Computed values

DFT-r2SCAN gives the (3-1-24) surface of Ba1 Mo6 O12 (R-3) a surface energy σ of 1.04 J m-2.